First-principles data

DFT-HSE06 run on wurtzite GaN (P63mc), As on N's site next to P on N's site, charge +1, spin 1/2, about C1 symmetry, nucleus: Ga with 3 N at 1.92 to 1.93 Å and 1 As at 2.29 Å, 2.29 Å from the atom with the most spin, the lower in isotropic coupling's size of 2 such finished: ⁶⁹Ga quadrupolar coupling constant CQ = 19.5 MHz, asymmetry parameter of the electric-field-gradient (EFG) tensor = 0.08, Voronoi spin population of the atom = 0.000 electrons, site-projected net spin of s character (PAW sphere) = -0.002 electrons, p-projected spin magnetization within the atom's PAW sphere = -0.004 electrons, d-projected spin magnetization within the atom's PAW sphere = 0.002 electrons
DD-PBE0 on HSE06 geometries run on β-Ga2O3 (C2/m), In on Ga's site next to a vacancy of Ga, charge -2, spin 1/2, on the Ga site with 4 O at a mean 1.84 Å and the Ga site with 6 O at a mean 2.00 Å, about Cs symmetry, nucleus: Ga with 6 O at 1.87 to 2.19 Å, part of the defect, 6.53 Å from the atom with the most spin finished: ⁶⁹Ga quadrupolar coupling constant CQ = -37.1 MHz, Voronoi spin population of the atom = 0.000 electrons